Calculated properties

According to r²SCAN+rVV10, Mg2In2Te5 (P-3m1) has a calculated bandgap of 0.8 eV.